When V2CoNi3 (P4/mmm, tetragonal) is calculated with DFT (PBEsol), the lowest zone-centre optic mode frequency (negative when imaginary) is 111.8 cm-1.
We ran PBEsol+SOC on A15 Nb3Pt (Pm-3n) (-3% biaxial strain in the (110) plane) and found that its mean density of states in a window of roughly ±0.2 eV centred on EF is 1.174 states/eV per atom.
When Rh5CuGa4 (P4/mmm) is calculated with DFT (PBEsol), the mean density of states in a window of roughly ±0.2 eV centred on EF is 0.345 states/eV per atom.
When ordered Mg0.2Zn0.8Se0.4Te0.6 (R3m, rhombohedral) is calculated with DFT (PBEsol), the electron band mass is 0.10 m0.
We ran optPBE-vdW on Sc3TeS2 (P-3m1, trigonal) and found that its mean density of states in a window of roughly ±0.4 eV centred on EF is 0.616 states/eV per atom.
We ran HSE06@PBE on ordered In0.5Ga0.5P0.75As0.25 (Pm, monoclinic) and found that its computed VBM–CBM gap is 0.96 eV.
We ran rVV10 on HfTiV2Se2Te6 (P1) (on the lattice of HfTiZr2Se2Te6) and found that its net spin moment is 0.24 Bohr magnetons per atom.
When PbAl2O4 (P21/m, monoclinic) is calculated with r2SCAN meta-GGA, the formation energy per atom is -2.71 eV/atom.
We ran DFT (PBEsol) on LiAuH2S2 (Pm, monoclinic) and found that its formation energy per atom is -0.34 eV/atom.
We ran r2SCAN meta-GGA on Pb3Sn2CdS6 (C2/m, monoclinic) and found that its lowest zone-centre optic mode frequency (negative when imaginary) is 26.33 cm-1.
We ran rev-vdW-DF2 on TiP (Fm-3m, cubic) (lattice fixed to that of ScP) and found that its mean density of states in a window of roughly ±0.2 eV centred on EF is 0.894 states/eV per atom and its Fermi velocity averaged over the Fermi surface is 4.049 10⁵ m/s.
We ran HSE06 hybrid DFT on ordered Zn0.5Cd0.5GeP1.5As0.5 (P1, triclinic) (remark: doubtful: it includes the strain energy of another functional's geometry) and found that its formation energy per atom is -0.19 eV/atom.
When BaFe2Sb4O14 (C2/c) is calculated with DFT (PBEsol), the largest atomic spin magnetic moment is 3.729 μB.
We ran PET-OMAD-S+D3(BJ) (machine-learned potential) on InAlPAs (P3m1) and found that its V/N is 23.4 Å³/atom.
We ran r2SCAN+rVV10 on PdCrSe4 (P2/m, monoclinic) (AFM, alternating (100) planes) and found that its net spin moment is 0.00 Bohr magnetons per atom.
We ran GAM on ordered HgS0.25Te0.75 (P3m1, trigonal) and found that its lowest zone-centre optic mode frequency (negative when imaginary) is 14.56 cm-1.
We ran r2SCAN meta-GGA on Mo2Ge3 (C2/m, monoclinic) and found that its average Mo-site bond length (12 nearest neighbors) is 2.831 angstrom.
We ran DFT (PBEsol) on TiNbNiAl5 (P2, monoclinic) and found that its mean density of states in a window of roughly ±0.2 eV centred on EF is 0.696 states/eV per atom.
When La2Cd2Ge (Cmcm, orthorhombic) (uniaxial strain ε = -0.75% along [100]) is calculated with r2SCAN meta-GGA, the distance from cadmium to the furthest atom in its first coordination sphere is 2.783 angstrom.
When CsLuCl2Br2 (R3m, rhombohedral) (under 1.5 GPa) is calculated with r2SCAN meta-GGA, the volumetric strain is -5.141 %.
When ordered AlP0.5Sb0.5 (I-42d, tetragonal) (uniaxial strain ∥ [100]: -2.4%, transverse dimensions constant) is calculated with GLLB-SC, the electron band mass is 0.34 m0.
We ran mBEEF on WMo2S2Se2Te2 (P3m1) (remark: doubtful: it includes the strain energy of another functional's geometry) and found that its formation energy per atom is -0.50 eV/atom.
When LuNiIn2 (Cmcm) (+2.4% biaxial strain in the (001) plane, other dimensions held) is calculated with SG4, the mean density of states in a window of roughly ±0.2 eV centred on EF is 0.425 states/eV per atom.
When PdAu (R-3m, rhombohedral) is calculated with MACE-MPA-0 (machine-learned potential), the V/N is 16.7 Å³/atom.
When ordered Pd2Al1.5Ga1.5 (Pm, monoclinic) (Pm-ordered, unlike-pair fraction 50%) is calculated with PET-OMAD-S (machine-learned potential), the energy per atom referenced to the P2/c atomic arrangement is 3.807 meV per atom.
We ran r2SCAN meta-GGA on TiAgAl3 (P3m1, trigonal) (under 15 GPa) and found that its V/N is 16.0 Å³/atom.
When HfTaV2O6 (R3, rhombohedral) (under 20 GPa) is calculated with DFT (PBEsol), the net spin moment is 0.10 Bohr magnetons per atom.
When LaNi4In (Cmmm, orthorhombic) is calculated with r2SCAN meta-GGA, the optical reflectivity at a wavelength of 589 nm is 63.55 %, the real part of the complex refractive index at 589 nm is 2.296, the extinction coefficient k at 589 nm is 3.786, the real part of the complex refractive index at 193 nm is 1.133 and the extinction coefficient k at 193 nm is 1.596.
When Hf3Rh (Pm-3n, cubic) is calculated with HSE06 hybrid DFT (remark: doubtful: it includes the strain energy of another functional's geometry), the formation energy per atom is -0.33 eV/atom.
We ran optPBE-vdW on TaTiVMo5 (I4mm, tetragonal) and found that its mean density of states in a window of roughly ±0.2 eV centred on EF is 0.702 states/eV per atom.
When Ca2CrO4 (I4/mmm) (spins ferromagnetic) is calculated with MS1, the formation energy per atom is -2.68 eV/atom.
We ran optB86b-vdW on Fe3Pt4Si (I4/mmm, tetragonal) (lattice fixed to that of Fe3Co4Si) and found that its mean density of states in a window of roughly ±0.2 eV centred on EF is 1.026 states/eV per atom, its spin polarisation near the Fermi level is -52.13 % and its largest atomic spin magnetic moment is 2.308 μB.